Simulation summary

Formula & Symmetry & Case & Theory & Remark & Net magnetic moment [μB/atom] \\
\hline
BiCoTlCl$_{6}$ & P312, trigonal & (11$\bar{2}$0)-oriented surface, film thickness 6.7 Å & GGA-PBEsol & - & 0.33 \\
Ni$_{4}$Co$_{2}$Zr & I4/mmm, tetragonal & - & BEEF-vdW & - & 0.54 \\
Fe3Pt2Ni & C2/m & - & r²SCAN & - & 1.75 \\
Cu$_{7}$Ni$_{2}$ & P$\bar{3}$1m, trigonal & (10$\bar{1}$0)-oriented surface, film thickness 3.7 Å & GGA-PBEsol & - & 0.11 \\
U2Ir2Sn & P4/mbm & (100) surface, 11.4 Å film & rVV10 & - & 0.71 \\
Ti2MnPd3Cd2 & Fmmm & - & GGA-PBEsol & doubtful & 0.10 \\
BiRhBaO$_{6}$ & P312, trigonal & (11$\bar{2}$0)-oriented surface, film thickness 5.4 Å & GGA-PBEsol & - & 0.00 \\
TlCdCrCl6 & P312 & (11-20) surface, 9.7 Å film & HSE12 & - & 0.33 \\
MnFe2Ni3 & C2/m & (100) surface, 7.4 Å film & DFT-LDA & - & 1.82 \\
Cd$_{2}$Re$_{5}$MnGe$_{4}$ & Cmmm, orthorhombic & - & GGA-PBEsol & not the ground state & 0.24 \\
Ti4TaCo5 & P4/mmm & (101) surface, 11.4 Å film & GGA-PBEsol & - & 0.25 \\
Sc4TiIn5 & P4/mmm & (110) surface, 4.4 Å film & HISS & - & 0.13 \\
HoCo2Si2 & I4/mmm & - & r²SCAN & - & 0.81 \\
FeInCu$_{2}$Se$_{4}$ & I$\bar{4}$2m, tetragonal & - & GGA-PBEsol & - & 0.50 \\
MnS$_{2}$ & R$\bar{3}$m, rhombohedral & freestanding sheet, 4-layer stack & HSE & - & 1.00 \\
Pt$_{6}$Cr$_{2}$B & Fm$\bar{3}$m, cubic & - & r²SCAN & - & 0.82 \\